Computed values

crystal  case  method  remark  result
isolated neutral C–Tl atom pair  lowest-energy state found, classical scattering from the repulsive branch, C incident on Tl at rest, as a function of laboratory energy  scalar-relativistic r2SCAN  not checked against measurements  nuclear stopping cross section per target atom at a projectile energy of 106 eV 32.6 eV Å²; nuclear stopping cross section per target atom at a projectile energy of 318 eV 57.7 eV Å²; nuclear stopping cross section per target atom at a projectile energy of 1059 eV 96.6 eV Å²; nuclear stopping cross section per target atom at a projectile energy of 3176 eV 134 eV Å²
isolated neutral Ni–W atom pair  lowest-energy state found, classical scattering from the repulsive branch, W incident on Ni at rest, as a function of laboratory energy  scalar-relativistic r2SCAN  not checked against measurements  nuclear stopping cross section per target atom at a projectile energy of 413 eV 604 eV Å²; nuclear stopping cross section per target atom at a projectile energy of 1240 eV 1200 eV Å²; nuclear stopping cross section per target atom at a projectile energy of 4132 eV 2360 eV Å²; nuclear stopping cross section per target atom at a projectile energy of 12397 eV 4000 eV Å²
an isolated pair of neutral Ar and Br atoms  lowest electronic state found, classical scattering by the repulsive part of the potential, Br striking Ar at rest, by laboratory energy  scalar-relativistic r2SCAN  not checked against measurements  nuclear stopping cross section per target atom at a projectile energy of 300 eV 545 eV Å²; nuclear stopping cross section per target atom at a projectile energy of 900 eV 956 eV Å²; nuclear stopping cross section per target atom at a projectile energy of 3000 eV 1520 eV Å²; nuclear stopping cross section per target atom at a projectile energy of 9001 eV 2200 eV Å²
an isolated pair of neutral K and Sr atoms  lowest electronic state found, classical scattering by the repulsive part of the potential, Sr striking K at rest, by laboratory energy  scalar-relativistic r2SCAN  not checked against measurements  nuclear stopping cross section per target atom at a projectile energy of 324 eV 626 eV Å²; nuclear stopping cross section per target atom at a projectile energy of 972 eV 1070 eV Å²; nuclear stopping cross section per target atom at a projectile energy of 3241 eV 1710 eV Å²; nuclear stopping cross section per target atom at a projectile energy of 9723 eV 2450 eV Å²